DFT-HSE06 predicts that ordered Mg$_{0.5}$Hg$_{0.5}$Te (space group R3m) has a computed band gap of 1.0 eV. DFT-HSE06 predicts that CsTl$_{3}$Br$_{8}$ (space group P$\bar{3}$m1) has a computed band gap of 2.3 eV. DFT-HSE06 gives ordered SrSe$_{0.8}$S$_{0.2}$ (space group I4/mmm) a computed band gap of 3.1 eV. DFT-r2SCAN gives Sr$_{2}$NiCuN (space group P4/mmm) a computed band gap of 0.0 eV. DFT-r2SCAN gives Rh3IrPt12 (space group P4/mmm) a computed band gap of 0.0 eV. DFT-HSE06 predicts that SbBO$_{3}$ (space group P2$_{1}$/c) has a computed band gap of 4.4 eV. DFT-r2SCAN predicts that Zr$_{2}$Ir$_{5}$Ga (space group Pbam) has a computed band gap of 0.0 eV. DFT-r2SCAN gives Sc$_{6}$RhCu$_{2}$ (space group Immm) a computed band gap of 0.0 eV. DFT-HSE06 predicts that FrBrCl$_{2}$ (space group R$\bar{3}$m) has a computed band gap of 3.6 eV. DFT-HSE06 gives LaPr$_{2}$SmO$_{4}$Se$_{3}$ (space group Amm2) (remark: 4f levels left out) a computed band gap of 2.3 eV. DFT-HSE06 gives Rb$_{2}$Na$_{4}$Be$_{2}$O$_{5}$ (space group P4$_{2}$/mnm) a computed band gap of 4.1 eV. DFT-r2SCAN predicts that CsTlZnF$_{4}$ (space group P2$_{1}$/m) has a computed band gap of 4.0 eV.